Simulation summary

AuPb2Sn2 [Aea2] / PBE / formation energy -0.1 eV per atom
ruthenium(III) oxide [C2/c, no. 15] / PBE / formation energy -0.7 eV per atom
rock salt yttrium bismuthide / RPBE (remark: doubtful: it includes the strain energy of another functional's geometry) / formation energy -0.9 eV per atom [experimental value: formation enthalpy = -44 kcal/mol (NaCl type)]
Mg3SSe2 [P-3m1, no. 164] / PBEsol / formation energy -1.3 eV per atom
1T-titanium diselenide / PBE+D2 / formation energy -1.1 eV per atom
Al3PAs2 [P3m1, no. 156] / r2SCAN+D3(BJ) (remark: doubtful: it includes the strain energy of another functional's geometry) / formation energy -0.6 eV per atom
TaNbMo2S8, sheet / PBEsol (remark: doubtful: it includes the strain energy of another functional's geometry) / formation energy -1.0 eV per atom
MoW2Te6, sheet / PBEsol / formation energy -0.1 eV per atom
chromium silicon telluride [R-3, no. 148], atomically thin sheet, layer number N = 1 / r2SCAN+rVV10 (remark: doubtful: it includes the strain energy of another functional's geometry) / formation energy -0.2 eV per atom
Hf3ZrMo2N6 [R3] / PBEsol / formation energy -1.2 eV per atom
Ge5SiAsP5 [Cm, no. 8], atomically thin sheet, layer number N = 1 / SevenNet-l3i5 (machine-learned potential) (remark: doubtful: it includes the strain energy of another functional's geometry) / formation energy 0.0 eV per atom
Ta3Nb2CrN6 [P3, no. 143] / PBEsol / formation energy -1.1 eV per atom
indium monotelluride [P63/mmc, no. 194], atomically thin sheet, layer number N = 1 / PET-OMAD-S (machine-learned potential) (remark: doubtful: it includes the strain energy of another functional's geometry) / formation energy -0.3 eV per atom
MoCrS2Se2 [P3m1, no. 156] / r2SCAN+rVV10 / formation energy -0.7 eV per atom
2H delafossite copper indium oxide / LDA (remark: doubtful: it includes the strain energy of another functional's geometry) / formation energy -1.4 eV per atom
In2CO [R3m, no. 160] / PBEsol (remark: doubtful: it includes the strain energy of another functional's geometry) / formation energy -0.1 eV per atom